DFT results

compound & space group & theory & Hill-averaged shear modulus G$_H$ [GPa] & Hill-averaged Young's modulus [GPa] & highest zone-center phonon frequency of the computed cell [cm⁻¹] & energy of mixing ΔE$_{mix}$ (reference states: TaIr$_2$ and TaNi$_2$, both in space group Cmmm) [meV atom⁻¹] & Voigt-Reuss-Hill Poisson ratio ν$_{VRH}$ & v$_L$ (polycrystal) [km s⁻¹] \\
\hline
Ta4Ni7Ir & C2/m & MACE-MPA-0 (machine-learned potential) & 85.17 & 226.5 & 224.6 & -16.01 & 0.330 & 4.951 \\